Calculated properties

According to LAK, In₈PoS₇Se₄ (space group P1) (long dopant–dopant distance) has a calculated widest gap near the Fermi level of 1.982 eV and a calculated gap between filled and empty levels of 1.982 eV. According to PBEsol, Y₆AsSb₅(010) (space group C2/m) (19.3 Å thick) has a work function of 4.15 eV. According to r2SCAN, Pd₂NiSi₄ (space group C2/m) has a density of states within about 0.4 eV of the Fermi level of 0.342 states/eV per atom. At the r2SCAN+rVV10 level, Mn₃N₂ (manganese(II) nitride) (space group R-3c) shows a net magnetic moment of 1.77 μB/atom. According to mBEEF, Ta₂CN(110) (space group Cmc2₁) (12.4 Å thick) has a calculated band gap of 0.00 eV. At the LDA level, a neutral As-on-P antisite (site 2 of 3) in In₈P₃As₅ (space group R3m) (48-atom supercell, referenced to the pure elements) (remark: doubtful: it includes the strain energy of another functional's geometry) shows a formation energy of -0.07 eV. At the SOGGA level, Pb₄S₂SeTe(10-10) (space group R-3m) (3.7 Å thick) shows an electron affinity of 3.78 eV. At the MS1 level, Ta₃Al₂C(001) (space group P4₁32) (5.3 Å thick) (remark: doubtful: it includes the strain energy of another functional's geometry) shows a surface energy of 2.88 J/m2.